Compound  Case  Functional  Remark  Quadrupole coupling C_Q of ¹⁷O [MHz]
amorphous In-Ga-Zn oxide (In:Ga:Zn = 2:3:1)  O atom (bonded to 2 In and 2 Zn at 1.90 to 2.23 Å), defect-free, quenched sample 6  LAK on r2SCAN geometries  such values missed their lab check; a learned potential made the glass  -1.62
amorphous indium-gallium oxide (1:2 In:Ga)  O atom (bonded to 2 In and 1 Ga; 3.13 Å from the defect) at an O vacancy (charge 0; the missing O was bonded to 3 In and 1 Ga; nearest metals Ga at 1.8 Å, In at 2.0 Å, In at 2.0 Å, In at 2.8 Å and In at 3.6 Å)  LAK on r2SCAN geometries  such values missed their lab check; a learned potential made the glass  5.19